{"formula": "RhAl", "sg": "Pm-3m", "case": "Br bound to the Rh vacancy", "xc": "PBEsol on rescaled r2SCAN geometries", "remark": "not checked against measurements; the small cell strains the interstitial, raising its energy", "log10 of the vacancy-to-host-atom ratio at which half of the bromine is trapped at 100 °C": -72.1, "log10 of the vacancy-to-host-atom ratio at which half of the bromine is trapped at 400 °C": -40.1, "log10 of the vacancy-to-host-atom ratio at which half of the bromine is trapped at 800 °C": -25.2}
{"formula": "TaSi₂", "sg": "P6₂22", "case": "Feᵢ diffusion", "xc": "RPBE on r2SCAN geometries", "remark": "not checked against measurements", "energy barrier for migration parallel to [001] [eV]": 2.54, "migration barrier in all three dimensions [eV]": 2.62, "formation energy of the highest transition state for Fe migration, referenced to bulk Fe [eV]": 4.04}
{"formula": "gallium zinc oxide (amorphous, 1 Ga per 1 Zn)", "case": "Ga atom (bonded to 4 O at 1.81 to 1.90 Å) (the 2nd highest in coupling of 3 such), defect-free, quenched sample 3", "xc": "LAK on r2SCAN geometries", "remark": "such values missed their lab check; a learned potential made the glass; the sign means little, as η is near 1", "quadrupole interaction constant C_Q of the ⁷¹Ga nucleus [MHz]": 15.6}
{"formula": "P21/c-phase Hf₀.₅Zr₀.₅O₂ with 3.12% of the cation sites taken by Al and 1.56% of the anion sites taken by H", "case": "stress-free, one quasi-random Zr16Hf15AlO63H cell", "xc": "HSE06", "remark": "not checked against measurements", "calculated energy gap (counting any defect levels) [eV]": 5.35}
{"formula": "Ge-I", "case": "aluminum-fluorine pair (Al_{Ge}–Fᵢ), at the measured lattice, charge 0, C1 but nearly Cs symmetry, local vibrational mode: the 3rd highest of 4, an asymmetric Ge-Al-Ge stretch", "xc": "r2SCAN", "remark": "the cell may be too small", "mode kinetic energy fraction on the defect Al": 0.77, "kinetic energy fraction of the mode localized on the larger contributor of the 2 Ge neighbors at 2.41 Å from the defect Al": 0.12, "fraction of the mode's kinetic energy on a Ge atom 2.41 Å from the defect's Al atom (smaller fraction of 2 such atoms)": 0.11, "vibration angle of the defect's Al atom from a ⟨110⟩ direction [°]": 2}
{"formula": "monoclinic HfO₂", "case": "indium-sulfur pair (In_{Hf}–S_{O}), charge +3, on the O site with 4 Hf at 2.14 to 2.25 Å, atom: Hf with 6 O at 1.97 to 2.34 Å and 1 S at 2.67 Å, 2.4 Å from the defect", "xc": "HSE06 ΔSCF on r2SCAN geometries", "remark": "such values missed their lab check, which had only other elements; the frozen core may make Hf's shifts 10 to 20% too large", "Hf 4f BE shift vs. pristine crystal [eV]": 0.44}
{"formula": "Ni", "sg": "Fm-3m", "case": "free-standing (100) nanofilm (thickness 1.21 nm), 7 atomic layers", "xc": "RPBE on rescaled PBEsol geometries", "remark": "this method missed its lab check on elements' work functions", "work function [eV]": 4.71}
{"formula": "reaction IrCp(CO)2* → IrCp(CO)* + CO* on Ir(211) precovered with 7.7 NH per nm²", "case": "1.82 nm² cell", "xc": "optB88-vdW//rev-vdW-DF2", "remark": "the same calculation in rev-vdW-DF2 missed its lab check on clean surfaces' barriers", "activation energy from the adsorbed reactant [eV]": 0.43, "transition-state level on the energy profile, with the gas-phase reactant as zero [eV]": -2.31, "transition-state energy relative to that on the clean surface, both referenced to the gas phase [eV]": 2.35}
{"formula": "vacancy-compensated Y-doped Hf₀.₂₅Zr₀.₇₅O₂ (monoclinic, P21/c) with 6.25% Y on cation sites and 1.56% vacancies on O sites", "case": "stress-free, one quasi-random Zr23Hf7Y2O63 cell", "xc": "LDA", "remark": "not checked against measurements", "ΔE relative to the polar Pca2_1 phase [meV per formula unit]": -31.5}
{"formula": "interstitial Y in amorphous W₆₄B₂₀N₁₆", "case": "relaxed from the largest voids, mean over sites", "xc": "PBEsol on r2SCAN geometries", "remark": "the same calculation in r2SCAN missed its lab check; a learned potential made the glass; other atoms move most in some hops; some hops end in hardly any well; single hops understate the barrier to diffusion", "energy barrier of the most facile single hop [eV]": 3.75, "transition-state solution energy for the easiest hop, relative to bulk yttrium [eV]": 3.17}
{"formula": "single W adatom on a single pseudomorphic layer of Ru on Cu(111)", "xc": "PBEsol", "remark": "not checked against measurements; the adatom is metastable, as it's lower once it enters or rearranges the surface; it may sink or react before it hops; a lower route may have been missed; the adatom is partly embedded, or the surface buckles under it; the added element's arrangement is assumed", "activation energy for adatom exchange with a surface atom [eV]": 1.203}
{"formula": "reaction Pt(Cp)* → Pt* + (Cp)* on Pt(111)", "xc": "RPBE//rev-vdW-DF2", "remark": "this method puts whole depositions too far uphill", "ΔE_rxn (species adsorbed separately) [eV]": 0.80}